DFT results

amorphous Ga2O3, O atom (bonded to 3 Ga; 3.05 Å from the defect) at interstitial H (charge -1; as H on metal; nearest metals Ga at 1.6 Å, Ga at 1.8 Å, Ga at 2.8 Å, Ga at 2.9 Å and Ga at 3.0 Å) | LAK on r2SCAN geometries (remark: such values missed their lab check; a learned potential made the glass; usually not the lowest form at this charge) | C_Q(¹⁷O) 5.31 MHz
adsorbate-free Mo (110) facet, C atom (bonded to H, 2 C and Co; one of 3 alike) of intact adsorbed CoCp2, coverage 0.89 per nm² | r2SCAN+rVV10 (remark: partly dissociated, with a bond stretched by over 18%) | bond distance R(C–H) 1.08 angstrom | d(C–C) 1.45 angstrom | bond distance R(C–Co) 2.03 angstrom | Δz above the uppermost heavy atom of the adsorbate-free surface 3.0 angstrom